## initially bare Pd(111), after adsorbing 5.1 F per nm², 0.79 nm² cell
r²SCAN+rVV10 results
remark: from a provisional projection; its electronic state is in doubt; r2SCAN+rVV10's magnetism here may be an artefact
⟨ICOHP⟩ of the F–Pd bonds of an fcc-site F adatom bonded to 3 Pd: -1.16 eV
mean ICOBI per F–Pd bond for F adsorbed in an fcc hollow and coordinated to 3 Pd: 0.15